With PBEsol, we obtain for CoPd3Ni3 [Imm2] a cell volume per atom of 12 Å³ per atom.

With r2SCAN, we obtain for CaTaNi4Pd2 [P-4m2] a cell volume per atom of 14 Å³ per atom.

With B3LYP, we obtain for AgCuGa2Te2Se2 [C2] a cell volume per atom of 28 Å³ per atom.

Calculations on KNa2P [Fm-3m] with r2SCAN yield a cell volume per atom of 23 Å³ per atom.

Calculations on Ta2NbMo2S10 [Cm] with r2SCAN+D3(BJ) yield a cell volume per atom of 19 Å³ per atom.

With MACE-MPA-0 (machine-learned potential), we obtain for In2Hf2O7 [C2/m] a cell volume per atom of 16 Å³ per atom.

Calculations on Cu4AlInS6 [Cm] with PBEsol yield a cell volume per atom of 19 Å³ per atom.

Calculations on Au6Ag2Ge [Cmmm] with r2SCAN yield a cell volume per atom of 18 Å³ per atom.

With r2SCAN, we obtain for Nb2Ni [I4/mcm] a cell volume per atom of 16 Å³ per atom.

With r2SCAN+D3(BJ), we obtain for Mg2Cd3S3Te2 [R3m] a cell volume per atom of 28 Å³ per atom.

Calculations on Ti5Cu3 [Im-3m] with r2SCAN+rVV10 yield a cell volume per atom of 15 Å³ per atom.

Calculations on Ca2AuO2Br [R-3m] with HSE06 yield a cell volume per atom of 20 Å³ per atom.